First-principles data

Crystal	Space group	Functional	Formation energy from the elements [eV/atom]
monoclinic HgSi$_{2}$O$_{5}$	C2	r²SCANh	-2.3
orthorhombic KAgS	Cmcm	PBE	-0.7